At the r²SCAN-D4//ωB97X-D3(BJ) level, WS2⁺ formation from gas-phase WS3 (e⁻ + WS3 → WS2⁺ + S + 2e⁻) (remark: not checked against measurements) shows a thermodynamic threshold (T = 0 K) of 12.94 eV. According to DD-RSH-CAM, a Sb substitutional on Li (SbLi) in trigonal NbLiO3 has a transition level ε(+4/+2) measured from the VBM of 4.19 eV and a transition level ε(+4/+2) measured down from the CBM of 2.10 eV. At the HSE06 level, an Os substitutional on Ga (OsGa) in monoclinic ZnGaInO4 (space group P2/m) (Ga and Zn ordered in rows, charge +2, spin 1/2, about Cs symmetry, nucleus: O with 1 Os at 1.82 Å, 1 Ga at 2.01 Å and 1 Zn at 2.15 Å, 1.82 Å from the atom with the most spin, mean of 2 alike) shows an isotropic ¹⁷O hyperfine constant A_iso of -9.87 MHz, an anisotropic part b of the ¹⁷O hyperfine interaction (A∥ = a_iso + 2b) of -19.5 MHz, an eQV_zz/h at the ¹⁷O nucleus of 6.96 MHz, a nuclear quadrupole coupling asymmetry η of 0.52, an integrated spin magnetization in the atom's Voronoi volume of 0.104 electrons and a N_s↑ − N_s↓ in the atom's PAW sphere of 0.002 electrons. At the B2GP-PLYP-D3(BJ)//ωB97X-D3(BJ) level, Cl⁺ fragment ion production via e⁻ + HfFCl2 → HfFCl + Cl⁺ + 2e⁻ in the gas phase (remark: not checked against measurements) shows a thermodynamic threshold (T = 0 K) of 18.09 eV.